Calculated properties

crystal & space group & system & theory & remark & result \\
\hline
V-doped 2H-WSe$_{2}$ (P63/mmc, 12.5% of W sites substituted, 2.0×10²¹ cm⁻³) & - & bulk layered crystal, periodic array of neutral dopants, at the undoped r2SCAN+rVV10 lattice, no spin-orbit coupling & TASK on r²SCAN+rVV10 geometries & not checked against measurements & energy of the conduction valley at 0.25 along K→H above the CBM, undoped host 0.096 eV; doping-induced change in the energy of the conduction valley at 0.25 of the way along K→H relative to the CBM -0.057 eV; valence-band maximum minus the K valence-valley energy, undoped host 0.222 eV; change on doping of the energy by which the K valence valley sits below E$_{V}$ 0.100 eV \\
Co & P6$_{3}$/mmc & (0001) cleavage with Au replacing Co atoms at the fracture plane, 4.78 Au per nm² or 1 per 4 primitive cells of the plane, neutral cell, cut between atomic planes 1.98 Å apart & PBEsol & this method missed its lab check & relaxed ΔW$_{sep}$ per Au atom (bulk-to-surface E$_{seg}$, negative if embrittling) -1.28 eV; relaxed (W$_{sep}$ − W$_{sep}$,pure)/W$_{sep}$,pure -19.4 % \\
HBr adsorbed on Mo/Si-terminated tetragonal MoSi2(110) & - & - & r²SCAN+rVV10//rev-vdW-DF2 & the same calculation in rev-vdW-DF2 missed its lab check & energy of adsorption (negative = exothermic) -0.63 eV \\
Ga dangling bond with N_3 back-bonding and an added S, near the Si$_{3}$N$_{4}$/GaN interface on the polar faces & - & 0.6 Å into the GaN from interface 1, the Ga face, (0001), of GaN against Si3N4 & HISS & one site in one model; the glass itself may hold the carrier; a lower structure may be missing; the passivant also bonds to other atoms; its rebonding leaves an atom further out short of a bond; the same calculation in HSE06 missed its lab check & Fermi level position above the GaN VBM where the stable charge state changes between +3 and +2 0.54 eV; Fermi level position above the GaN VBM where the stable charge state changes between +2 and +1 0.97 eV \\
Al vacancy near the interface of Si$_{3}$N$_{4}$ deposited on the polar faces of Al$_{0.25}$Ga$_{0.75}$N & - & 5.8 Å into the Al0.25Ga0.75N from interface 1, the metal face, (0001), of Al0.25Ga0.75N against Si3N4, at a site bonded to 4 N & r2SCAN & one site in one model; a metastable level in HSE06; the same calculation in HSE06 missed its lab check & Fermi level position above the Al$_{0.25}$Ga$_{0.75}$N VBM where the stable charge state changes between 0 and -2 1.18 eV \\
amorphous indium zinc oxide with an atomic In:Zn ratio of 2:1 & - & O atom (bonded to 4 In; 2.87 Å from the defect) at an O vacancy (charge +2; the missing O was bonded to 3 In; nearest metals In at 2.3 Å, In at 2.7 Å, In at 2.8 Å, Zn at 2.9 Å and Zn at 3.0 Å) & r2SCAN & such values missed their lab check; a learned potential made the glass; includes a lasting rearrangement of the glass & ¹⁷O quadrupole coupling constant (C_Q) -3.86 MHz; electric field gradient asymmetry parameter 0.33 \\
amorphous indium zinc oxide with an atomic In:Zn ratio of 1:3 & - & Zn atom (bonded to 4 O; 3.74 Å from the defect) at an O vacancy with one H 3.0 Å away (charge -1; as H on metal; the missing O was bonded to 1 In and 3 Zn; the metals nearest to the vacant site are Zn at 1.4 Å, Zn at 1.5 Å, In at 2.1 Å, Zn at 2.5 Å and Zn at 3.2 Å) & HSE06 on r²SCAN geometries & such values missed their lab check; a learned potential made the glass; it may ionize in a larger cell; metals trap two of the electrons, and in HSE06 such forms are almost never as stable as charge +1 & ⁶⁷Zn quadrupolar coupling constant C_Q -20.1 MHz \\
amorphous Ga2O3 & - & O atom (bonded to 3 Ga; 2.66 Å from the defect) at an O vacancy with one H 2.4 Å away (charge -1; as H on metal; the missing O was bonded to 4 Ga; the metals nearest to the vacant site are Ga at 1.2 Å, Ga at 1.5 Å, Ga at 3.2 Å, Ga at 3.4 Å and Ga at 3.4 Å) & LAK on r²SCAN geometries & such values missed their lab check; a learned potential made the glass; metals trap two of the electrons & ¹⁷O quadrupole coupling constant (C_Q) 5.93 MHz \\
Ge-doped BAs (F-43m, 6.25% of As sites substituted, 2.3×10²¹ cm⁻³) & - & periodic array of neutral dopants, at the undoped r2SCAN lattice, no spin-orbit coupling & HSE06 on r²SCAN geometries & this method missed its lab check & computed dopant-induced band-gap change ΔE$_{g}$ between host-derived band edges -0.174 eV \\
amorphous gallium zinc oxide with an atomic Ga:Zn ratio of 2:1 & - & O atom (bonded to 1 Ga and 2 Zn; 2.82 Å from the defect) (the lower in coupling of 2 such) at an O vacancy holding two H (charge 0; as two H on metals; the missing O was bonded to 2 Ga and 1 Zn; nearest metals Ga at 2.0 Å, Zn at 2.0 Å, Ga at 2.3 Å, Ga at 3.2 Å and Ga at 3.2 Å) & LAK on r²SCAN geometries & such values missed their lab check; a learned potential made the glass & ¹⁷O quadrupole coupling constant (C_Q) 4.83 MHz \\
4H-SiC & - & complex of Si on the C site and a substitutional vanadium impurity at the Si site, 4H polytype, charge -1, spin 1, on the quasi-cubic site of C and the quasi-cubic site of Si, about C3v symmetry, nucleus: Si with 3 C at 1.88 to 1.89 Å and 1 Si at 2.17 Å, 3.78 Å from the atom with the most spin, mean of 3 alike & r²SCAN on HSE06 geometries & - & spin density integrated over the atom's Voronoi cell 0.011 electrons \\
HfZrO4 & Pc & Sr on Hf's site, polar orthorhombic phase, Hf and Zr in alternate (001) planes, charge -1, spin 1/2, about C1 symmetry & r²SCAN on HSE06 geometries & this charge is never the stable one & total net spin on hafnium atoms -0.02 electrons; total net spin on oxygen atoms 1.00 electrons; total net spin on strontium atoms 0.02 electrons; total net spin on zirconium atoms -0.01 electrons \\
hexacoordinate site on the (01$\bar{1}$2) face of GaF$_{3}$ & - & reaction Ga(Me2amd)3* → Ga vacancy + Ga(Me2amd)3(g) (Me2amd = N,N'-dimethylacetamidinate) at a top Ga atom (originally bonded to 6 F), 2.01 nm² cell & RPBE//r²SCAN+rVV10 & not checked against measurements; a state may be metastable & energy cost of releasing the etch product from the surface into the gas phase -0.57 eV \\
hydroxylated monoclinic HfO2(-111), with 2.3 terminal OH and 2.3 bridging OH per nm² & - & gain peak (mostly the bend of CH bonded to two C and Hf; the highest in wavenumber of 4 such) in the infrared difference spectrum (after less before, reacting groups only, field normal to the surface, 20 cm-1 line width) of the step O-H* + HfCp2Cl2 → O-Hf(C5H5)2Cl* + HCl, 1.3 nm² cell & r²SCAN+rVV10 & not checked against measurements; other bonds also changed, which the equation doesn't show; the product may have lower forms & increase in infrared intensity per cell (equivalent single line of the same height) 2.1 km/mol \\
HfSiO$_{4}$ & I4$_{1}$/amd & substitutional vanadium impurity at the Hf site, charge -1, spin 1, about Cs symmetry, nucleus: O with 1 Si at 1.59 Å and 1 Hf at 2.00 Å, 2.7 Å from the atom with the most spin & r²SCAN on HSE06 geometries & in a test radical the isotropic part was over 25% off the all-electron value & ¹⁷O A$_{iso}$ -8.22 MHz; anisotropic part b of the ¹⁷O hyperfine interaction (A∥ = a$_{iso}$ + 2b) -1.93 MHz \\
amorphous indium zinc oxide with an atomic In:Zn ratio of 1:2 & - & O atom (neighbours Zn at 1.96 Å (which has 4 O), Zn at 2.00 Å (4 O), Zn at 2.04 Å (4 O), In at 2.30 Å (6 O)), defect-free, quenched sample 2, 1 eV broadening, energy scale calibrated to ZnO's measured peak & r²SCAN with half a core hole & not checked against measurements; a learned potential made the glass & O K-edge σ$_{abs}$ at peak 1 of 3 1.07 Mb; X-ray absorption cross-section σ at the 2nd of 3 O K-edge peaks 1.34 Mb; O K-edge NEXAFS cross section at the 3rd of 3 maxima 0.46 Mb \\
reaction Ru(Me-amd)2(CO)2* → Ru(Me-amd)2(CO)* + CO* on Ru(10-15) precovered with 5.9 O per nm² & - & 1.69 nm² cell, Me-amd: N,N'-dimethylacetamidinate & harmonic transition-state theory on RPBE//rev-vdW-DF2 & the layer rearranges into a higher form than its reference, and a lower one may exist; the search may have missed a lower arrangement of the layer; only an estimate, as no saddle converged; may be too fast, as any rise to the separated fragments isn't counted & log10 of the reactive sticking coefficient at 300 °C, neglecting site blocking by the layer -19.2 \\
monoclinic ZrO$_{2}$ & - & Ta–H defect pair ($\mathrm{Ta_{Zr}}$–$\mathrm{H_{i}}$), charge +1, spin 1/2, about C1 symmetry, nucleus: Zr with 7 O at 2.05 to 2.25 Å, 3.4 Å from the atom with the most spin & r²SCAN on HSE06 geometries & hardly checked against measurements for such a metal; this charge is never the stable one; the isotropic part is numerically unsure by about 3 MHz; the isotropic part lacks core polarization; in a test radical the isotropic part was over 25% off the all-electron value & ⁹¹Zr isotropic hyperfine coupling constant -9.93 MHz \\
surface obtained from clean α-MoO$_{3}$(010) by exchanging 0.8 O/nm² for 2 Cl apiece & - & 1.29 nm² cell & r²SCAN+rVV10 & a rebuilt layer, which a real surface needn't reach; the slab may be too thin & vacuum potential energy step change from the unmodified surface, relative to the deep-slab potential -0.20 eV \\
α-AlF3(01-12) at its sixfold site & - & reaction Al* + 3 F* + en(g) → Al vacancy + AlF3(en)(g) (en = ethylenediamine) at a top Al atom (originally bonded to 6 F), 1.92 nm² cell & RPBE//r²SCAN+rVV10 & not checked against measurements & overall reaction energy, normalised to the number of atoms removed 1.79 eV \\
Mo & Im$\bar{3}$m & periodically ordered alloy containing 1 Sb_Mo per 16 Mo lattice sites, neutral Mo15Sb cell of symmetry Pm-3m, in tension along [100], other stresses relaxed & r2SCAN & - & bond length d of the most stretched Mo–Mo pair at a tensile strain of 12.5% 3.706 Å; bond length d of the most stretched Mo–Mo pair at a tensile strain of 13.7% 3.759 Å; bond length d of the most stretched Mo–Mo pair at a tensile strain of 15% 3.817 Å; bond length d of the most stretched Mo–Mo pair at a tensile strain of 17.5% 3.898 Å \\
clean GaAs(111)A-2×2 & - & reaction AsH2C(CH3)3(g) → AsHC(CH3)3* + H* (dissociative adsorption; AsHC(CH3)3 goes to the Ga atom and H to the As atom) at two bonded surface atoms (bare Ga and bare As), 1.66 nm² cell & r²SCAN+rVV10 & - & R(As-Ga) in the transition-state geometry, new bond 2.49 Å; R(H-As) in the transition-state geometry, new bond 1.75 Å; TS bond length of the As–H bond that is cleaved 1.90 Å; lower bound on the TS imaginary frequency 760 cm-1 \\
otherwise H-saturated 2×1 Si$_{0.25}$Ge$_{0.75}$(001) surface & - & band of the symmetric Si-B stretch of BH2 bonded to two Si (one mode per cell) at the reacting site after the step B2H6(g) → BH3* + BH3(g) (at the two atoms of one dimer (bare Si and bare Si)), 2.5 nm² cell & PBEsol & the product may have lower forms & harmonic frequency ω 584 cm-1 \\
TiSi2 & Cmcm & Ag migration by the interstitial mechanism, axes a < c < b & optB86b-vdW on r²SCAN geometries & not checked against measurements & migration barrier within the (010) plane 1.55 eV; upper bound on the 3D migration barrier 2.19 eV; dissolution energy of Ag at the rate-limiting saddle point (reference: bulk silver) 6.08 eV \\
TaC & Fm$\bar{3}$m & substrate-free layer, 1.12 nm thick, parallel to the (100) plane, 5 atomic layers, 300 K, current along [001] & PBEsol on rescaled r²SCAN geometries & not checked against measurements & ballistic electrical conductance per unit width with a rigid -0.2 eV shift of the Fermi level 13.5 G₀/nm; ballistic electrical conductance per unit width with a rigid -0.1 eV shift of the Fermi level 13.8 G₀/nm; ballistic electrical conductance per unit width with a rigid +0.1 eV shift of the Fermi level 13.8 G₀/nm; ballistic electrical conductance per unit width with a rigid +0.2 eV shift of the Fermi level 13.9 G₀/nm \\
Hf$_{0.5}$Zr$_{0.5}$O$_{2}$ (polar orthorhombic Pca2₁) doped with Ca on 6.25% of the cation sublattice and charge-balanced by vacancies on 3.12% of O sites & - & clamped to the polar phase's (001) plane at 0% biaxial strain, in its own lowest orientation, one quasi-random Hf15Zr15Ca2O62 cell & PBEsol & not checked against measurements & min(a$_{pc}$, b$_{pc}$, c$_{pc}$) 5.039 Å; second-longest pseudocubic lattice parameter 5.097 Å; longest edge of the pseudocubic cell 5.249 Å \\
hydroxylated α-cristobalite SiO$_{2}$(101) with 4.9 single silanols per nm² & - & reaction O-AlMeCl* + OH → O-AlCl(OH)* + Me (ligand's substitution by a radical; following O-H* + AlMe2Cl → O-AlMeCl* + CH4; the grafted Al is bonded to one O and one OH of the surface), 1.63 nm² cell & ωB97M-V//r²SCAN+rVV10 with a CCSD(T) cluster correction & not checked against measurements & reaction energy after desorption of the gaseous product, relative to the separated reactants -1.97 eV; pre-desorption reaction energy, from separated reactants to adsorbed products -2.08 eV; desorption energy of the volatile product 0.12 eV \\
non-crystalline In–Ga–Zn oxide with [In]:[Ga]:[Zn] = 1:2:1 & - & O atom (bonded to 3 In and 1 Zn; 2.92 Å from the defect) at an O vacancy with one H 3.9 Å away (charge -1; as H on metal; the missing O was bonded to 1 In, 2 Ga and 1 Zn; the metals nearest to the vacant site are Ga at 1.8 Å, In at 2.0 Å, In at 2.2 Å, Zn at 2.5 Å and In at 3.2 Å) & LAK on r²SCAN geometries & such values missed their lab check; a learned potential made the glass; the structure isn't a minimum in HSE06; metals trap two of the electrons, and in HSE06 such forms are almost never as stable as charge +1 & ¹⁷O quadrupole coupling constant (C_Q) -3.24 MHz \\
initially bare rutile GeO2(110), after adsorbing 8.4 HF per nm² & - & reaction HF(g) → HF(surface, split or whole), 1.07 nm² cell & RPBE//r²SCAN+rVV10 & not checked against measurements; sensitive to the slab's thickness & coverage-averaged reaction energy, 0 → this coverage -0.65 eV; average ΔE of reaction over the coverage range from 5.6 per nm² to the present coverage -0.32 eV \\
Ir(111), with a quarter layer of O in fcc hollows (2×2) & - & C atom (bonded to O and 3 C) of intact adsorbed tBuOH, coverage 0.98 per nm² & r²SCAN+rVV10 & - & d(C–O) 1.48 Å; C-C bond length (min) 1.51 Å; max. C-C bond distance 1.52 Å; z − z(top heavy atom of the adsorbate-free surface) 2.3 Å \\
reaction Ru(Me-amd)2(CO)2* → Ru(Me-amd)(CO)2* + Me-amd* on Al-terminated RuAl(100) precovered with 1.9 CH3CH(CH2)CH3 per nm² & - & 1.61 nm² cell, Me-amd: N,N'-dimethylacetamidinate & optB88-vdW//rev-vdW-DF2 & the same calculation in rev-vdW-DF2 missed its lab check on clean surfaces' barriers; the barrier may be far too high, as the path may not begin at the reactant's lowest pose; the clean surface was searched harder than the layer; DFT didn't follow the whole path; the clean surface's value is doubtful; it binds differently on the clean surface & transition-state destabilisation relative to the clean surface, both energies referenced to the gas (positive = less stable) -0.56 eV \\
hydroxylated wurtzite ZnO(0001) (5.6 bridging OH/nm²) & - & C atom (in CHO2; bonded to H and 2 O) of the adsorbed product of the step OH* + HCOOH → O2CH* + H2O, coverage 0.92 per nm² & HSE06 ΔSCF on r²SCAN+rVV10 geometries & not checked against measurements; the slab has an unscreened polarization field; the product may have lower forms; less sure, as electrons probably drifted into a level that the hole pulls down & ΔBE(C 1s) vs. C bonded to H and 2 O in HCOOH(g) -3.70 eV \\